Simulation summary

SiC2O6 (C222, no. 21) by r2SCAN (remark: doubtful: it includes the strain energy of another functional's geometry) -> energy of mixing ΔE_mix (reference states: SiO2 and CO2, both in space group P6222) -3.961 meV/atom